DFT results

According to r²SCAN+rVV10, Sb(0001) bonded to Ta2C(01−11) has a work of separation (WoS) of 1.41 J m⁻², a wetting angle θ of 0 deg and an interfacial distance of 2.31 Å.